| crystal | space group | case | theory | remark | ΔE_sub [eV] |
|---|---|---|---|---|---|
| Mn2FeGe | P4/mmm | point defect Cd(Mn), 1-in-16 replacement | PET-OMat-S (machine-learned potential) | - | 1.94 |
| Ba2SrS3 | P-3m1 | point defect Y(Ba), 1-in-18 replacement | optB88-vdW | doubtful | 0.77 |